Formula, Space group, Method, Result
Nb₃Mn₂Fe, P4/mmm, r2SCAN, g(EF) 0.62 per eV per atom
Li8Ti4O11, P1, r2SCAN+U shifted to the HSE06 gap, "refractive index extrapolated to infinite wavelength 2.29; clamped-ion dielectric permittivity ε(∞) 5.25; refractive index at a wavelength of 589 nm 2.26; long-wavelength birefringence 0.433; birefringence at a wavelength of 589 nm 1.072; E_onset (direct absorption, α = 1/μm) 1.59 eV"